Computed values

crystal	symmetry	case	functional	remark	result
Rh(C<sub>2</sub>H<sub>5</sub>)F<sub>3</sub>(a) → RhF<sub>3</sub>(a) + C<sub>2</sub>H<sub>5</sub>(a), RhAl(110), Al/Rh termination	-	-	harmonic transition-state theory on rev-vdW-DF2	this method missed its lab check on barriers	log₁₀ of the forward rate constant k<sub>f</sub> (s⁻¹) at 200 °C 0.3; log₁₀ of the forward rate constant k<sub>f</sub> (s⁻¹) at 300 °C 2.5; log₁₀ of the forward rate constant k<sub>f</sub> (s⁻¹) at 400 °C 4.1; common logarithm of the rate constant of the back reaction in s⁻¹ per site, at 300 °C and unit coverages 12.2
porous organosilicate glass (SiCOH) with two methyl groups to three Si (modelled as Si27C18O45H54)	-	one HCl molecule, at one cell's lowest site, centred 2.9 Å from the nearest atom of the undisturbed glass, closest contact H to O 1.89 Å	r2SCAN on r2SCAN+rVV10 geometries	not checked against measurements; the glass is a bond-switching model	ΔE<sub>sol</sub> (free gas → dissolved state, negative if exothermic) -0.23 eV
low-density amorphous InGaZnO<sub>4</sub> (5.53 g/cm³)	-	O atom (neighbours Ga at 1.82 Å (which has 4 O), Zn at 1.94 Å (4 O), Zn at 1.96 Å (4 O); 2.59 Å from the defect) at interstitial H (charge 0; as H on metal; nearest metals Zn at 1.7 Å, Zn at 1.8 Å, Ga at 2.6 Å, Ga at 3.3 Å and Zn at 3.3 Å)	LAK on r2SCAN geometries	a learned potential made the glass; this form is never the stable one in HSE06	isotropic hyperfine interaction constant of the ¹⁷O nucleus -27.0 MHz; ¹⁷O hyperfine tensor eigenvalue closest to zero -16.5 MHz; ¹⁷O hyperfine tensor eigenvalue of second-largest magnitude -16.8 MHz; ¹⁷O HFC tensor principal value of greatest magnitude -47.6 MHz
(Mg, Si)-codoped w-AlN with Mg on 12.5% and Si on 12.5% of cation sites	-	fully relaxed, one Al<sub>36</sub>Mg<sub>6</sub>Si<sub>6</sub>N<sub>48</sub> SQS, uniform switching through the layered hexagonal (P6_3/mmc) structure	HSE06 on r2SCAN+rVV10 geometries	-	calculated band gap (at the transition state) 4.28 eV
amorphous HfO<sub>2</sub>/amorphous SiO<sub>2</sub> heterostructure	-	Si atom (bonded to 4 O at 1.58 to 1.71 Å; 3.1 Å from the defect's centre; 0.4 Å into the amorphous SiO2 from the interface) at interstitial H (charge +1; 2.3 Å into the amorphous SiO2 from the interface) in a stack	HSE06 ΔSCF	atoms' shifts narrowly missed their lab check; one small model of the interface; includes a wider rearrangement of the stack; atoms move off their sites; the frozen core made Si's shifts 12% too large in test molecules	ΔE<sub>B</sub>(Si 2p) relative to the same atom in the defect-free system 0.41 eV
the asymmetric 83° grain boundary (-7 -3 2)/(1 -3 2) in θ-CuAl2	-	-	LAK + Landauer transport	the same calculation in r2SCAN missed its lab check on pure metals' clean boundaries; a form of nearly equal energy has another resistance	resistance–area product (RA) 0.783 fΩ m²; average reflection probability R for electrons incident from the (-7 -3 2) grain 41.4 %; average reflection probability R for electrons incident from the (1 -3 2) grain 42.6 %; area-normalized Landauer conductance 0.5362 ×10¹⁵ S/m²
amorphous Al<sub>2</sub>O<sub>3</sub>/amorphous InGa<sub>3</sub>Zn<sub>2</sub>O<sub>8</sub> heterostructure	-	Ga atom (bonded to 5 O at 1.88 to 1.96 Å; 5.2 Å into the amorphous InGa3Zn2O8 from the interface) in a stack	r2SCAN ΔSCF on HSE06 geometries	atoms' shifts narrowly missed their lab check; one small model of the interface	ΔBE(Ga 2p) vs. the amorphous InGa<sub>3</sub>Zn<sub>2</sub>O<sub>8</sub> interior mean -0.15 eV
polar orthorhombic ZrO<sub>2</sub> (space group 29) with a cation-site Ti fraction of 12.5%	-	mechanically free, single Zr<sub>28</sub>Ti<sub>4</sub>O<sub>64</sub> SQS, monodomain, long axis as 1, polarization as 3, sign of P taken from the fluorite reference	DFT (LDA)	not checked against measurements; uncertain, as one strain is very soft	d33 -3.8 pm/V; d31 -4.0 pm/V; d32 -3.1 pm/V; d15 -4.9 pm/V; d24 10.7 pm/V
breaking of the silicon–silicon bond in Si(SiH<sub>3</sub>)<sub>2</sub>(OH)-SiH<sub>3</sub> (a molecular model of silicon) by the F⁻ anion with the NH<sub>4</sub>⁺ cation in water	-	3 extra explicit H2O, [preassociated etchant] = 1 M, associative mechanism	LC-ωPBE-D3(BJ)/SMD//B3LYP-D4	this method missed its lab check; the change with temperature is unreliable	common logarithm of the transition-state theory (TST) rate per bond per second with 1 molar pre-associated etchant at 80 °C -1.6
TS3 for Ta–O cleavage by H<sub>3</sub>PO<sub>4</sub> in the Ta<sub>2</sub>O<sub>5</sub> cluster model TaO(OH)<sub>2</sub>-OTaO(OH)<sub>2</sub> in aqueous solution	-	3 further explicit waters, etchant at 1 mol/L, a path on which the metal first binds the new group; at this point: Ta-O breaks	ωB97M-V/SMD//B3LYP-D4	-	Wiberg index of the scissile Ta–O bond to the leaving group 0.06; intrinsic atomic orbital (IAO) charge on the Ta center 1.95 e; partial charge on the leaving oxygen from intrinsic atomic orbital analysis -0.78 e
gas-phase reaction Mg(iPr)Cl → MgCl + iPr	-	-	a collision-limit estimate on r2SCAN-D4//PBE0-D3(BJ)	not checked against measurements	common logarithm of an upper bound on the high-pressure-limit rate constant in s⁻¹ at 200 °C -1.6; common logarithm of an upper bound on the high-pressure-limit rate constant in s⁻¹ at 300 °C 1.9; common logarithm of an upper bound on the high-pressure-limit rate constant in s⁻¹ at 400 °C 4.3
O-deficient, Mg-doped monoclinic ZrO<sub>2</sub> (P21/c), 6.25% of cation sites holding Mg and 3.12% of O sites empty for charge neutrality	-	fully relaxed, single Zr<sub>30</sub>Mg<sub>2</sub>O<sub>62</sub> SQS	hybrid DFT (HSE06)	not checked against measurements	mean electronic dielectric constant 4.38
CoSi2	-	(112) surface, fluorite structure, unreconstructed, terrace ending in a whole Si-Co-Si layer, vicinal to (111), third lowest-energy edge termination in PBEsol at midway chemical potentials, whose least coordinated atom is Co with 4 neighbours, with 1 fewer Si atom per period than the crystal and its terraces would have	LDA on rescaled PBEsol geometries	not checked against measurements	E<sub>surf</sub> (chemical potentials midway between the pure elements' limits) 2.48 J m-2
gas-phase reaction Hf(OH)(OMe)3 → Hf(OMe)3 + OH	-	-	a collision-limit estimate on PBE0-D3(BJ)	not checked against measurements	common logarithm of an upper bound on the high-pressure-limit rate constant in s⁻¹ at 200 °C -38.9; common logarithm of an upper bound on the high-pressure-limit rate constant in s⁻¹ at 300 °C -28.8; common logarithm of an upper bound on the high-pressure-limit rate constant in s⁻¹ at 400 °C -21.8
wurtzite beryllia	P6<sub>3</sub>mc, No. 186	C<sub>Be</sub>, -4 charge state, C relaxes to an interstitial-like position next to the vacated site	hybrid DFT (HSE06)	-	d(C–O) for the nearest O atom among the neighbours of C and of its original site 1.43 angstrom; C–O bond-stretching force constant (closest O atom among the neighbours of C and of its original site) 25.8 eV/Å²; distance r(C–Be) to the 2 nearest Be atoms adjacent to C or to its site before relaxation 1.65 angstrom; C–Be stretching force constant for the 2 nearest Be atoms among the neighbors of C and of its initial site 13.9 eV/Å²; C–Be distance (3rd to 4th nearest Be among the neighbors of C and of its initial site) 1.71 angstrom; C–Be bond-stretching force constant (3rd to 4th closest Be atoms among the neighbours of C and of its original site) 9.0 eV/Å²
NHN adsorbed on the Mo (111) facet	-	-	rev-vdW-DF2	this method missed its lab check	formation energy ΔE<sub>f</sub> with respect to gaseous NH<sub>3</sub> and H<sub>2</sub> 0.30 eV
bare Si(100), with buckled dimers (p(2×2))	-	Cl atom (bonded to Si of the surface; one of 2 alike) of intact adsorbed InCl3, coverage 0.85 per nm²	PBEsol ΔSCF on r2SCAN+rVV10 geometries	its lab check passed, but had no case like this; partly dissociated, with a bond stretched by over 18%; at best metastable, as a reacted form is lower	Cl 2p3/2 core ionization energy (relative to the vacuum level of the surface with no adsorbate, calibrated using one experimental peak) 204.06 eV
electron-impact ion-pair formation from gas-phase GaFI<sub>2</sub> giving GaFI⁺ and I⁻	-	-	CCSD(T)//ωB97X-D3(BJ)	not checked against measurements	thermodynamic energy threshold E<sub>thr</sub> at 0 K 7.97 eV
formation of HCl* and OH* from H<sub>2</sub>O* and Cl* on the Si-terminated (011) facet of IrSi (unit cell with b < a < c)	-	-	RPBE//rev-vdW-DF2	not checked against measurements	surface reaction energy ΔE, each adsorbate in its own cell 0.45 eV
outward diffusion of N at the Si-terminated MnP-type RhSi(011) surface	-	axes b < a < c, 1.3 N atoms/nm², from its most stable site 2.15 to 4.3 Å deep to that up to 2.15 Å deep	rev-vdW-DF2	not checked against measurements; a whole plane shifted sideways, so it may depend on the slab's size	overall ΔE‡ (no ZPE correction) 1.00 eV; ZPE correction to E<sub>a</sub> -0.04 eV; preexponential factor A at 300 °C 9.9e+12 s⁻¹
the reaction Al(C2H5)3* + TiF4* → Al(C2H5)3F* + TiF3* on Al-terminated γ-TiAl(110)	-	-	optB88-vdW//rev-vdW-DF2	the same calculation in rev-vdW-DF2 missed its lab check; only an estimate, as no saddle converged	reaction barrier referenced to the separately adsorbed reactants 0.73 eV
gaseous RuH(CO)⁻	-	triplet, anion of: carbonylhydridoruthenium	PBE0-D3(BJ)//ωB97X-D3(BJ)	the singlet is spin-contaminated, so the true gap may differ much; a ground state's spin is unsure	ΔE<sub>elec</sub>(singlet − triplet) 0.00 eV
amorphous Al2O3 with 7.2 F per nm²	-	etch step *AlF2 + HF(g) → *AlF2-F + H (on 1 O) (HF splitting its H-F bond), at a site with one Al that starts bonded to F at 1.65, F at 1.72, O at 1.79 and O at 1.82 Å, 1.11 nm² cell	r2SCAN+rVV10	one patch of a glass that a learned potential made; one site of one small amorphous model; the surface is metastable, as it has a lower form; charges from the smooth valence density	overall Bader (AIM) charge on the atoms of gas-phase origin at the TS geometry -0.09 e
bare W(110) surface	-	tetrakis(dimethylamido)hafnium adsorbed, 1.13 nm² periodic slab model	RPBE//r2SCAN+rVV10	not checked against measurements	non-dissociative adsorption energy (negative if bound) -0.20 eV